Simulation summary

According to GGA-PBE, B1 C3 Sc1 in Pbam has a net moment of 0.00 μB/atom. According to r²SCAN, MnGaN2 in Pna21 has a volume of 11.5 Å³/atom. At the r²SCAN level, Al1 Nb1 Ti2 in I4/mmm shows a shear modulus of 42 GPa and a Young's modulus of 115 GPa. According to r2SCAN+rVV10, Na3 Ni4 Se8 in R-3m has a net moment of 0.20 μB/atom. According to r2SCAN+rVV10, Br6 Rb2 Re1 in Fm-3m has a calculated band gap of 1.61 eV. According to r²SCAN, Ag2PdCl6 in P312 has a volume of 23.1 Å³/atom. At the r²SCAN level, C15 HfW2 shows a shear modulus of 102.7 GPa and a Young's modulus of 268 GPa. According to an optimally tuned hybrid (PBE-based, with a spin-orbit correction), BaSi3P2Se4 in C2 has a calculated excess of the least direct gap over the band gap, by the optimally tuned hybrid of 0.12 eV.